With rMGGAC, we obtain for Na₂AgF₃ [Immm, #71] an electron effective mass m* of 0.57 m_e. With GGA-PBEsol, we obtain for TaPt [Pmma, #51] a bulk modulus of 270 GPa. With GGA-PBEsol, we obtain for Ag2TeI4 [I4/m] a calculated band gap of 1.45 eV. Calculations on Zr₂NbPd [P4/mmm, #123] with GGA-PBEsol yield a θD from elastic constants of 288.1 K. Calculations on Ru₃Rh [Pm3̄m, #221] with RPA@r²SCAN yield a mixing enthalpy (reference states: Rh and Ru, both in space group Fm3̄m) of -10.16 meV/atom. With PET-OMAD-S (machine-learned potential), we obtain for AuSn₂Sb [R3̄m, #166] a second-order elastic constant C44 of 42.08 GPa, a Poisson's ratio (Voigt–Reuss–Hill average) of 0.356, a polycrystalline longitudinal sound velocity of 3.195 km s⁻¹, a polycrystalline shear wave velocity of 1.511 km s⁻¹ and a θD from elastic constants of 173.1 K. Calculations on Ti2AlAg [P4/mmm] with r²SCAN yield a density of states within about 0.4 eV of the Fermi energy of 1.087 states/eV per atom, a highest Γ-point phonon frequency of the simulation cell of 317.1 cm-1 and a mixing energy relative to TiAl and TiAg in the P4/mmm structure of 7.185 meV/atom. With PBEsol+SOC, we obtain for T′-type La326 a density of states within about 0.4 eV of the Fermi energy of 0.486 states/eV per atom. With r²SCAN+rVV10, we obtain for B2 YIr (remark: doubtful) a density of states within about 0.2 eV of the Fermi energy of 0.210 states/eV per atom, a mean magnitude of the group velocity on the Fermi surface of 2.313 10⁵ m/s and a direction-averaged ωp of 3.175 eV. Calculations on PdGe₂ [Pnnm, #58] with PET-OMat-S (machine-learned potential) (remark: without LO-TO splitting) yield a top zone-centre optical mode of 221 cm-1. With GGA-PBEsol, we obtain for Ga5AsSb4 [R3m] a density of states within about 0.2 eV of the Fermi energy of 0.035 states/eV per atom. With MS2, we obtain for CsKAg2O4 [C2] a cell volume per atom of 22.9 A^3/atom. With GGA-PBEsol, we obtain for ordered Cs₀.₇₅Rb₀.₂₅I [Cmmm, #65] a polycrystalline shear wave velocity of 1.099 km s⁻¹ and a θD from elastic constants of 96.75 K. Calculations on K2CaPbO4 [P2/m] with GGA-PBEsol yield a directionally averaged hole effective mass (harmonic mean) of 1.625 m_e, a G_VRH of 43.61 GPa, a polycrystalline Young's modulus (Hill) of 109.7 GPa, a Poisson's ratio (Voigt–Reuss–Hill average) of 0.257 and a polycrystalline longitudinal sound velocity of 5.069 km s⁻¹. With r²SCAN, we obtain for BiSbIn₂O₆ [Pmn2₁, #31] (+2% uniaxial strain along [001]) a lattice parameter a of 7.996 Å, a lattice parameter b of 6.092 Å, a c lattice constant of 5.629 Å, a crystallographic density Dx of 7.949 g/cc, an average nearest-neighbor distance of 2.111 Å and a d_min(Bi–first shell) of 2.154 Å. With SevenNet-0 (machine-learned potential), we obtain for LiMgBN2 [I-4m2] a cell volume per atom of 12.9 A^3/atom.